- a-HfO$_2$ (6.7 OH/nm²), HfCl4 adsorbed on a full inhibitor layer of butanethiol (bound by BuSH + OH* → C4H9S* + H2O; 3.3 per nm²), cell footprint 1.19 nm²: optB88-vdW//r²SCAN+rVV10 (remark: not checked against measurements; includes a rearrangement of the surface; one patch of a glass that a learned potential made) adsorption energy for molecular (undissociated) adsorption, negative if favourable -1.50 eV
- H on O's site in a stack of orthorhombic Hf0.5Zr0.5O2 between W(001) electrodes, 1.9 Å from the electrode's outer plane at interface 1, at a site bonded to 2 Hf + 1 W, 7.5×10¹³ per cm²: HSE (remark: one site in one model; only its sign was checked against measurements) electron injection barrier shift (positive = EWF increase) 0.02 eV